{"compound": "InCuMg2Se4", "space_group": "P1", "system": "Cm ordering, 54% unlike pairs", "method": "LDA", "remark": "doubtful: it includes the strain energy of another functional's geometry", "ΔE relative to the Cm ordered structure (46% unlike pairs) [meV atom⁻¹]": 16.99}
{"compound": "Pt2S2SeTe", "space_group": "P1", "system": "P1 ordering, 58% unlike pairs", "method": "PET-OMAD-S (machine-learned potential)", "remark": "doubtful: it includes the strain energy of another functional's geometry", "ΔE relative to the Cm ordered structure (46% unlike pairs) [meV atom⁻¹]": -5.390}
{"compound": "Zn3Hg2Se2STe2", "space_group": "P1", "system": "P1 ordering, 54% unlike pairs", "method": "Stillinger-Weber (force field)", "ΔE relative to the Cm ordered structure (46% unlike pairs) [meV atom⁻¹]": 0.116}
{"compound": "PbMg3SrN4", "space_group": "P-1", "system": "P1 ordering, 27% unlike pairs", "method": "SCAN", "remark": "doubtful: it includes the strain energy of another functional's geometry", "ΔE relative to the Cm ordered structure (46% unlike pairs) [meV atom⁻¹]": -10.15}
{"compound": "PbCd2ZnSe4", "space_group": "P1", "system": "P1 order with 58% unlike pairs", "method": "OFR2", "remark": "doubtful: it includes the strain energy of another functional's geometry", "ΔE relative to the Cm ordered structure (46% unlike pairs) [meV atom⁻¹]": -12.31}